Simulation summary

Q: What does TASK give for Ge on Hf's site near the interface of amorphous HfO2 on amorphous SiO2 (0.1 Å into the amorphous HfO2 from interface 2, at a site bonded to 7 O) (remark: one site in one model; includes a wider rearrangement of the stack; not converged with the cell's size; the same calculation in HSE06 missed its lab check)?
A: The trap energy ET − EV for the 0/-2 transition, with respect to the a-HfO₂ valence band is 2.78 eV.

Q: What does HISS give for interstitial H near the interface of amorphous HfO2 on amorphous Al2O3 (1.0 Å into the amorphous Al2O3 from interface 1, bonded to 1 O at charge +1, bonded to 1 Al + 1 Hf at charge -1) (remark: one site in one model; the same calculation in HSE06 missed its lab check)?
A: The trap energy ET − EV for the +1/-1 transition, with respect to the a-HfO₂ valence band is 4.33 eV.